First-principles data

compound  system  theory  remark  ligand-uptake reaction energy [eV]
HfF$_4$ surface with (100) orientation  reaction HfH2* + F* + H2(g) → HfH3* + HF(g) at a top Hf atom (originally bonded to 6 F), 1.52 nm² supercell  HSE06-D3(BJ)//r²SCAN+rVV10  not checked against measurements  1.97
F-covered monoclinic ZrO$_2$($\bar{1}$11), 18.0 F atoms/nm²  reaction Zr(HCOO)2* + F* + HCOOH(g) → Zr(HCOO)3* + HF(g) at a top Zr atom (originally bonded to already come out onto the surface, 6.4 Å from its site, and has 6 F), restructured surface, 1.33 nm² supercell  r²SCAN+rVV10  not checked against measurements; includes a rearrangement of the surface; the surface has many rebuilt forms, and lower ones may exist; the surface is metastable, as it has a lower form  0.03
a-AlF$_3$  reaction Al* + F* + SiI4(g) → AlI* + SiFI3(g) at a top Al atom (originally bonded to 5 F), 1.39 nm² supercell  r²SCAN+rVV10  not checked against measurements; one site of one small amorphous model  -0.06
a-Al$_2$O$_3$ surface, F surface density 7.2 nm⁻²  reaction AlCl* + F* + SiCl4(g) → AlCl2* + SiFCl3(g) at a top Al atom (originally bonded to 2 O and 2 F), 1.11 nm² supercell  r²SCAN+rVV10  not checked against measurements; a state may be metastable; one patch of a glass that a learned potential made; the surface is metastable, as it has a lower form  -0.14
HfF$_4$ surface with (100) orientation  reaction Hf* + F* + H(Me2amd)(g) → Hf(Me2amd)* + HF(g) (Me2amd = N,N'-dimethylacetamidinate) at a top Hf atom (originally bonded to 6 F), 1.52 nm² supercell  HSE06-D3(BJ)//r²SCAN+rVV10  not checked against measurements  -0.52
fluorinated β-Ga2O3(010), with 11.6 F per nm²  reaction Ga(Me2amd)* + F* + H(Me2amd)(g) → Ga(Me2amd)2* + HF(g) (Me2amd = N,N'-dimethylacetamidinate) at a top Ga atom (originally bonded to 3 F and 2 O), 1.37 nm² cell  rev-vdW-DF2//r²SCAN+rVV10  not checked against measurements; a state may be metastable; the surface is metastable, as it has a lower form  0.33
GaF$_3$(01$\bar{1}$2) at its fivefold site  reaction Ga(CH3)2* + F* + CH4(g) → Ga(CH3)3* + HF(g) at a top Ga atom (originally bonded to 5 F), 2.01 nm² supercell  r²SCAN+rVV10  not checked against measurements; a state may be metastable  2.20
a-HfO$_2$ surface, F surface density 6.7 nm⁻²  reaction HfH3* + F* + SiH4(g) → HfH4* + SiH3F(g) at a top Hf atom (originally bonded to 5 F and 1 O), 1.19 nm² supercell  r²SCAN+rVV10  not checked against measurements; one patch of a glass that a learned potential made; the surface is metastable, as it has a lower form  1.09
LaF$_3$ surface with (0001) orientation  reaction La* + pyridine(g) → La(py)* (py = pyridine) at a top La atom (originally bonded to 9 F), 1.33 nm² supercell  rev-vdW-DF2//r²SCAN+rVV10  not checked against measurements  -0.84
fluorinated (111)-oriented slab of bixbyite In$_2$O$_3$ with 3.4 × 10¹⁴ fluorine atoms per cm²  reaction In(OCH3)2* + F* + Si(CH3)3(OCH3)(g) → In(OCH3)3* + SiF(CH3)3(g) at a top In atom (originally bonded to 3 O and 3 F), 1.78 nm² supercell  ωB97M-V//r²SCAN+rVV10  not checked against measurements  -0.37
a-ZrF$_4$  reaction Zr(CH3)* + F* + CH4(g) → Zr(CH3)2* + HF(g) at a top Zr atom (originally bonded to 6 F), 1.39 nm² supercell  HSE06-D3(BJ)//r²SCAN+rVV10  not checked against measurements; one site of one small amorphous model  2.29
adsorbate-free CaO(100)  reaction Ca(acac)* + Hacac(g) → Ca(acac)2* + H* (on O) at a top Ca atom (originally bonded to 5 O), 1.37 nm² supercell  r²SCAN+rVV10  not checked against measurements  -2.17
a-SiO$_2$ surface, F surface density 4.1 nm⁻²  reaction Si* + F* + CH3OH(g) → Si(OCH3)* + HF(g) at a top Si atom (originally bonded to 3 O and 1 F), 1.45 nm² supercell  RPBE//r²SCAN+rVV10  not checked against measurements; one patch of a glass that a learned potential made  0.41